Computed values

Calculations on CoNiMn₂ (#123) with HSE06 yield a density of states within about 0.4 eV of the Fermi energy of 0.521 states/eV per atom, a spin polarisation of the electronic states near the Fermi level of -62.61 %, a highest spin moment of any atom of 3.738 μB and a NiMn–CoMn mixing energy (Pm3̄m endmembers as reference) of -18.42 meV atom⁻¹.

With PET-OMat-S (machine-learned potential), we obtain for Al₄N₃P (#215) (at a pressure of 16 GPa) an average κL at room temperature of 66.34 W/(m·K) and a κl,avg (300 K, no isotope scattering) of 66.37 W/(m·K).

Calculations on Rb₂Li₂CaZnSe₄ (#21) with PET-OMat-S+D3(BJ) (machine-learned potential) yield a volume of 26.5 Å3/atom.

Calculations on Sc₂InAl₂GaN₆ (#6) with r2SCAN+D3(BJ)-ATM (remark: doubtful) yield a directionally averaged hole effective mass (harmonic mean) of 0.594 m0.

Calculations on TiZn (Pmma) (on the lattice of TiAl) with LDA yield a density of states within about 0.4 eV of the Fermi energy of 1.025 states/eV per atom.

With HSE06, we obtain for Mg₂Sc₂MoWO₈ (#12) (uniaxially strained by -0.75% along [010]) (remark: not the ground state) a calculated minimum direct band gap of 1.980 eV, a highest spin moment of any atom of 1.718 μB, an E(ε) − E(0) of 0.452 meV atom⁻¹ and a uniaxial stress (tension positive) of -1.674 GPa.

With SevenNet-l3i5 (machine-learned potential), we obtain for Ca₂Cd₃Se₄Te (#8) an E_f of -1.03 eV/atom.

With PBEsol, we obtain for Ag₂YGaSe₄ (#82) an E_f of -0.69 eV/atom.

Calculations on ordered TiSi₀.₇₅Ge₀.₂₅ (#65) with PBEsol yield a density of states within about 0.2 eV of the Fermi energy of 0.574 states/eV per atom.

With PBEsol, we obtain for GaAl2PAs2 (I-4m2) (+3.6% biaxial strain in the (001) plane, other dimensions held) an E(ε) − E(0) of 27.76 meV atom⁻¹ and a mean biaxial stress (tension positive) of 5.323 GPa.

With PET-OMat-S (machine-learned potential), we obtain for InGa₃P₂Bi₂ (#38) an E_f of -0.05 eV/atom.

With optB86b-vdW, we obtain for Rb₂NaTa₃O₉ (#164) (remark: doubtful: it includes the strain energy of another functional's geometry) an E_f of -2.83 eV/atom.